{"compound": "Mo(acac)3* → Mo(CH₃C(O)CC(CH₃)O)(acac)2* + H* on Mo(110)", "system": "acac: acetylacetonate", "method": "RPBE//rev-vdW-DF2", "activation barrier from the adsorbed reactant [eV]": 0.63, "energy of the transition state relative to the gas-phase reactant [eV]": -1.36}
{"compound": "reaction Ru(Cp)* → Ru(cyclo[CCHCHCHCH])* + H* on Ru(0001) precovered with 3.9 N per nm²", "system": "surface cell area 1.02 nm²", "method": "optB88-vdW//rev-vdW-DF2", "remark": "the same calculation in rev-vdW-DF2 missed its lab check on clean surfaces' barriers; the layer rearranges into a higher form than its reference, and a lower one may exist; the search may have missed a lower arrangement of the layer", "activation barrier from the adsorbed reactant [eV]": 1.28, "reverse activation barrier from the separately adsorbed products [eV]": 0.46}